a-InGaZnO4 (cooling rate 270 K/ps), O atom (bonded to 2 In and 2 Zn; 3.92 Å from the defect) at interstitial H (charge +1; as a hydroxyl; nearest metals Ga at 2.4 Å, Zn at 2.6 Å, Ga at 2.6 Å, In at 2.7 Å and In at 2.7 Å)
functional: r2SCAN
remark: such values missed their lab check; a learned potential made the glass
electric quadrupole coupling constant C_Q of the O-17 nucleus: 4.73 MHz
electric-field-gradient (EFG) asymmetry η: 0.73